crystal; space group; functional; minimum Sr–Cl interatomic distance [Å]; minimum Sr–Br interatomic distance [Å]; minimum Tl–Cl interatomic distance [Å]
TlSrBr2Cl; Cmcm; r2SCAN+rVV10; 2.85; 3.04; 3.16